Compound  Space group  Case  Method  Remark  Result
H abstraction from CH3OH* forming CH2OH* and H* on Ir(111) functionalized with 1.9 acac per nm²  -  1.61 nm² cell, acac: acetylacetonate  harmonic transition-state theory on rev-vdW-DF2  this method missed its lab check on clean surfaces' barriers; any barrier to entering the layer is left out  log10 of the reactive sticking coefficient at 300 °C, neglecting site blocking by the layer -2.1
a-Ta2O5 surface, OH coverage 4.7 nm⁻²  -  reaction O-Ta(NMe2)4* + H2O → O-Ta(NMe2)3(OH)* + HNMe2 (co-reactant's ligand exchange; following O-H* + Ta(NMe2)5 → O-Ta(NMe2)4* + HNMe2; the grafted Ta is bonded to one O and one OH of the surface), lateral cell area of 1.27 nm²  r2SCAN+rVV10  one patch of a glass that a learned potential made  lower bound on the imaginary mode frequency at the first-order saddle point 199 cm⁻¹
C  Fd-3m  interstitial H at the 30° Shockley partial, Burgers vector 1/6⟨112⟩, line along ⟨110⟩, glide plane (111), core structure: glide set, with its core atoms paired along the line, one defect per 10.1 Å of line  r²SCAN  -  dNN(H), bulk, q = 0 1.13 Å; net charge on the hydrogen atom from Löwdin population analysis, for the bulk defect with total charge 0 0.22 e; local magnetic moment of H in the bulk host, charge state 0 (Hirshfeld partitioning) 0.04 μB; ΔV_rel (bulk, q = 0) 5.0 Å³
single silicon adatom on a bare InP(110) surface  -  -  transition-state theory on HSE06//r2SCAN+rVV10 with r2SCAN+rVV10's prefactor  the same calculation in r2SCAN+rVV10 missed its lab check on barriers; the adatom is metastable, as it's lower once it enters or rearranges the surface  adatom hop rate per path along the easy diffusion direction at 25 °C 160000 s⁻¹; adatom hop rate per path along the easy diffusion direction at 100 °C 5.2e+06 s⁻¹; adatom hop rate per path along the easy diffusion direction at 250 °C 2.9e+08 s⁻¹; adatom hop rate per path along the easy diffusion direction at 400 °C 2.6e+09 s⁻¹
C_O with added H near the a-SiO2/a-InGaZnO4 interface  -  4.0 Å into the a-InGaZnO4 from interface 1  HSE  one site in one model; its depth differs with its charge; this method missed its lab check  isotropic In-115 hyperfine coupling constant of the atom with the largest spin density, charge state +4 6643.5 MHz
gaseous Mn(CF3)(CO)4  -  name: tetracarbonyl(trifluoromethyl)manganese  ωB97X-D3(BJ)  -  net atomic charge of manganese in the Hirshfeld scheme 0.01 e; sum of Hirshfeld atomic charges over the CF3 group -0.20 e; Hirshfeld q_min(CO ligand) 0.01 e; highest net charge on an individual carbonyl ligand from Hirshfeld population analysis 0.08 e
reaction Ni(Me-amd)2* → Ni(Me-amd)* + Me-amd* on Ni/Si-terminated NiSi(111) precovered with 5.2 Cl per nm²  -  1.54 nm² cell, Me-amd: N,N'-dimethylacetamidinate  harmonic transition-state theory on r2SCAN+rVV10//rev-vdW-DF2  the same calculation in rev-vdW-DF2 missed its lab check on clean surfaces' barriers; the layer rearranges into a higher form than its reference, and a lower one may exist; the saddle has no imaginary mode on a rigid slab; the surface itself rearranges; the search may have missed a lower arrangement of the layer; may be too fast, as any rise to the separated fragments isn't counted  log10 of the rate constant of the forward reaction in s⁻¹ at 200 °C 11.1; log10 of the rate constant of the forward reaction in s⁻¹ at 300 °C 11.4; log10 of the rate constant of the forward reaction in s⁻¹ at 400 °C 11.6
amorphous gallium zinc oxide with an atomic Ga:Zn ratio of 5:1  -  O atom (bonded to 2 Ga and 1 Zn at 1.81 to 1.94 Å) (the lower in coupling of 2 such), pristine structure from quench run 5  r²SCAN  such values missed their lab check; a learned potential made the glass; the sign means little, as η is near 1  ¹⁷O NMR quadrupolar coupling parameter C_Q 4.86 MHz; electric field gradient asymmetry parameter 0.95